{"compound": "a Si dangling bond (backed by two Ge and one O) near the interface of HfO2/SiO2 on Si0.75Ge0.25(001) strained to Si", "system": "0.4 Å into the Si0.75Ge0.25 from interface 4, the lower (001) face of Si0.75Ge0.25 against SiO2, total charge 0, reaction: among the atoms of Si-H + HCl, a step that breaks Si-H, O-H and Hf-Cl and forms Si-Cl and H-H", "method": "r2SCAN+rVV10", "remark": "one path at one site in one model; not checked against measurements", "initial-state energy relative to the isolated neutral passivated site and gas-phase HCl [eV]": -1.94, "reaction energy at infinite separation of reactants and products [eV]": -1.09}